First-principles data

r2SCAN ΔSCF on r2SCAN+rVV10 geometries run on clean monoclinic HfO2(-111) slab, C atom (in C4H10Ga; bonded to 3 H and C; 2.3 Å above the adsorbate-free surface's top heavy atom) of the adsorbed product of the step GaEt3 → GaEt2* + Et*, coverage 0.76 per nm² (remark: not checked against measurements; the product may have lower forms) finished: core-level C 1s binding-energy shift (relative to C bonded to 3 H and C in gaseous GaEt3) = -0.31 eV, initial-state part of the C 1s shift (relative to C bonded to 3 H and C in gaseous GaEt3) = 0.89 eV, final-state (screening) part of the C 1s shift (relative to C bonded to 3 H and C in gaseous GaEt3) = -1.20 eV
PBEsol ΔSCF on r2SCAN+rVV10 geometries run on β-Si3N4(0001) slab terminated by 6.0 NH2 and 6.0 NH per square nanometer of surface, C atom (in a molecule with no bond to the surface; bonded to O and Co; one of 6 alike) of intact adsorbed dicobalt hexacarbonyl tert-butylacetylene, coverage 0.67 per nm² (remark: not checked against measurements; less sure, as electrons probably drifted into a level that the hole pulls down) finished: core-level C 1s binding-energy shift (relative to C bonded to O and Co in gaseous CCTBA, a mean over 6 such atoms) = -1.03 eV